Computed values

When Ca on Hf's site next to interstitial H in monoclinic HfO2 [P21/c] (in its lowest form at each charge) is calculated with HSE06 hybrid DFT (remark: the pair may not be bound; not checked against measurements), the transition level above valence band (-1/-3) is 4.60 eV, the pressure coefficient of the transition level's height above the valence band (-1/-3) is 13 meV/GPa and the pressure coefficient of the transition level's depth below the conduction band (-1/-3) is -12 meV/GPa.

When a carbon-for-oxygen substitution (CO) in HfZrO4 [Pc, #7] (on the O site with 2 Hf + 2 Zr neighbours at a mean 2.19 Å, net spin 1 μB at charge -1 and 0 μB at charge -2) is calculated with DD-r2SCAN (remark: one charge is never the lowest (negative U)), the transition level above valence band (-1/-2) is 3.38 eV and the transition level below conduction band (-1/-2) is 2.95 eV.